Task: estimate the PBEsol ΔSCF on r2SCAN+rVV10 geometries result for a surface Al atom (bonded to 3 O, and to Cl of the adsorbate; 0.2 Å below the adsorbate-free surface's top heavy atom) beside reacted ZrCl4 (split into Cl3Zr (on Al and O) and Cl (on Al)) on pristine surface of amorphous Al2O3 (coverage 0.90 per nm²) (remark: its lab check passed, but had no case like this; one small patch, and a learned potential made the glass; other products may be lower).
Answer: core-level Al 2p3/2 binding-energy shift (relative to the substrate's own line) 0.50 eV